Computed values

## CeTeCl in P4/nmm, tetragonal
r2SCAN+rVV10 results
calculated bandgap: 0.69 eV